Computed values

## bilayer of PtSSe (Se-Pt-S from the bottom) on PtSSe (S-Pt-Se from the bottom) in AbC AcB stacking, stacking notation starts at the bottom, capitals mark anions
DFT-LDA results
remark: not checked against measurements
vacuum-aligned VBM (upper-side vacuum): -5.962 eV
E_CBM w.r.t. the vacuum above the top surface: -5.152 eV

## initially bare tetragonal SrTiO3(001), TiO2-ended, after replacing 7.4 O per nm² by S, surface unit cell of 1.21 nm²
r²SCAN+rVV10 results
remark: a rebuilt layer, which a real surface needn't reach
back bonds broken per computational cell: 8

## Cl at a subsurface interstitial site of the Al-terminated γ-phase TiAl(110) surface, indices of the four-atom cell, 1.5 Cl atoms/nm², most stable site 2.15 to 5 Å deep
rev-vdW-DF2 results
remark: metastable, as a structure with a displaced host atom lies lower
height of the chlorine atom over the uppermost atoms of the pristine surface: -5.41 Å
distance from the chlorine atom to its nearest aluminum neighbor: 2.15 Å
distance from the chlorine atom to its nearest titanium neighbor: 2.31 Å
Bader charge of the chlorine atom: -1.31 e

## Ta(CH3)(NH)Cl(ads) → Ta(NH)Cl(ads) + CH3(ads) on ε-TaN(10-11) (N termination)
r²SCAN+rVV10//rev-vdW-DF2 results
remark: the same calculation in rev-vdW-DF2 missed its lab check
Ea from the adsorbed reactant: 0.93 eV

## hydroxylated α-cristobalite SiO2(101) (4.9 OH/nm², single silanols), etch step (*CH2)SiF3 + H2O(g) → *CH3 + SiF3(OH)(g) (H2O breaking the last Si-C back bond), 1.63 nm² supercell
r²SCAN+rVV10 results
vacuum-referenced energy of the slab's highest occupied state after reaction and desorption of any volatile product: -7.81 eV
lowest unoccupied orbital energy ε_LUMO of the slab relative to E_vac (post-step, any volatile product removed): -1.25 eV
Δμ per cell along the outward normal (final minus initial surface, any gaseous product removed): 0.38 e Å

## 4H-SiC, F_C-Ga_Si, 4H, Q = +2, Si–C bonds of 1.89–1.90 Å (4 bonds) at the Si site and 1.89 Å (4 bonds) at the C site
r²SCAN results
Bader charge of one C atom 2.4 Å from the defect center: -2.50 e
mean Bader charge per atom for 2 C atoms lying 2.5 Å from the defect center: -2.50 e
Bader charge of one Si atom 2.5 Å from the defect center: 2.81 e
Bader charge of one Si atom 2.6 Å from the defect center: 2.76 e
Bader charge of one Si atom 3.0 Å from the defect center: 2.71 e
Bader charge of one C atom 3.1 Å from the defect center: -2.77 e

## Si/Rh(100) adlayer system with atomic Si, 1.16 nm² surface supercell
optB88-vdW//rev-vdW-DF2 results
remark: at best metastable in rev-vdW-DF2
E_f per adsorbate at 16.3 nm⁻² (average, referenced to SiH4(g) and H2(g)): -0.98 eV

## aqueous cleavage of the Si-Si bond of SiH(OSiH3)(SiH3)-SiH3 (a cluster model of silicon's native oxide) by HF2⁻ with NH4⁺, 3 additional explicit water molecules, 1 M preassociated etchant, associative pathway
ωB97M-V/SMD//B3LYP-D4 results
remark: this method missed its lab check
electronic energy of the post-reaction complex with respect to the separated reactants: -159.6 kJ/mol

## the aqueous cleavage of the Al-N bond of AlF2(H2O)-NHAl(OH)2(H2O) (a cluster model of AlN) by H2O2 (keeping its O-O bond), 3 further explicit waters, etchant at 1 mol/L, a path on which the metal first binds the new group
ωB97M-V/C-PCM//B3LYP-D4 results
remark: this method missed its lab check; the metal has fewer neighbors than in many solids, so may react far more easily than its film; the metal may hold too few waters; ωB97M-V's barriers on metals are below measured ones; forms with a further bridge, which can be much lower, were left out
Gibbs energy of activation at 25 °C taken as the largest increase from the reactants or any preceding minimum: 62.6 kJ/mol
log10(k_Eyring/s⁻¹) per bond at 25 °C with 1 mol/L etchant: 1.8

## a-Al2O3 (7.2 OH/nm²), N atom (in C12H31MoN4; bonded to H, 2 C and Mo; donating an H bond to O) of reacted Mo(NtBu)2(NMe2)2 (turned into C12H31MoN4 (with H from the slab, on O)), at a coverage of 0.45/nm²
r²SCAN+rVV10 results
remark: one small patch, and a learned potential made the glass; the surface is metastable, as it has a lower form; other products may be lower
bonded N–H distance: 1.03 Å
bonded N–C distance: 1.47 Å
bonded N–Mo distance: 2.25 Å
d(H···O) of the donated H-bond: 1.82 Å
z coordinate relative to the highest non-hydrogen atom of the slab without adsorbate: 0.2 Å

## bulk SnF4 (I4/mmm), etch reaction SnF4(s) + 3 Htfac(g) → SnF(tfac)3(g) + 3 HF(g) (tfac = trifluoroacetylacetonate)
HSE06-D3(BJ)//r²SCAN+rVV10 results
remark: only r2SCAN+rVV10 has a lab check's verdict
overall reaction energy per removed atom: 1.48 eV

## Si vacancy decorated with 3 H atoms near the interface of Si3N4 on Si(001), at a depth of 1.2 Å in the Si from interface 1
HSE results
remark: one site in one model; this method missed its lab check
Et − Ev (0/-1), Si: 0.81 eV

## H-terminated Ge(111) (one H per surface Ge atom), ordered monolayer of the alkyne C14H26 (Ge-H* + R-C≡CH → Ge-CH=CHR*, R = dodecyl), coverage 3.61 molecules nm⁻², 1 per surface cell
optB88-vdW on rev-vdW-DF2 geometries results
remark: not checked against measurements
ΔE_rxn per molecule (vs uncoated surface + gas, negative if favourable): -3.27 eV

## amorphous 3:1:1 indium-gallium-zinc oxide, O atom (bonded to 3 In and 1 Ga; 3.56 Å from the defect) at interstitial H (charge +1; as a hydroxyl; nearest metals Ga at 2.4 Å, In at 2.6 Å, Ga at 2.6 Å, In at 2.9 Å and In at 2.9 Å)
LAK on r²SCAN geometries results
remark: such values missed their lab check; a learned potential made the glass
C_Q(¹⁷O): 3.61 MHz

## zinc-blende InP (F-43m), Se on P's site next to a vacancy of In, charge -1, spin 1/2, about Cs symmetry, nucleus: P with 3 In at 2.55 Å, with the most spin
DD-PBE0 on HSE06 geometries results
remark: the isotropic part lacks core polarization
A_iso(³¹P): 227 MHz
anisotropic part of the ³¹P hyperfine tensor, (A∥ − a_iso)/2: 220 MHz

## bare C54-TiSi2(001), surface Ti atom (bonded to H and 8 Si; level with the adsorbate-free surface's top heavy atom) beside intact adsorbed SiH3(NiPr2), coverage 0.64 per nm²
r²SCAN ΔSCF on r²SCAN+rVV10 geometries results
remark: its lab check passed, but had no case like this; the thin slab distorts; the surface is metastable, as it has a lower form; a bond of the surface opens
XPS chemical shift of Ti 2p3/2 from the substrate component: 0.46 eV
Ti 2p3/2 CLS in the initial-state approximation, relative to the substrate peak: 0.69 eV
Ti 2p3/2 core-level shift from the substrate line (final-state part only): -0.23 eV